* indium(I) chloride, two-dimensional crystal: HSE06@PBE ionisation energy 5.71 eV